Calculated properties

| Formula | System | Theory | Remark | Calculated mean energy of the second-lowest impurity band in the gap relative to the VBM [eV] | Calculated lower band edge of the next-to-lowest impurity band in the gap, above E$_{V}$ [eV] | Calculated top of the second-lowest impurity band in the gap above the valence band edge [eV] | Occupation of the second-lowest in-gap impurity band [%] | Localisation on Zr of the next-to-lowest impurity band in the gap [%] | Share of the second-lowest impurity band in the gap residing on Zr's neighboring atoms [%] |
|---|---|---|---|---|---|---|---|---|---|
| MgZnO$_{2}$ (Pmc2₁) with 12.5% Zr substitution for Mg (2.6×10²¹ cm⁻³) | chemically ordered alloy, neutral supercell dopants, host r2SCAN lattice constants, m site symmetry, SOC neglected | HSE06 on r2SCAN geometries | not checked against measurements; the host is distorted throughout the cell; another form is close in energy, and other methods may prefer it | 3.67 | 2.98 | 3.84 | 100 | 12 | 18 |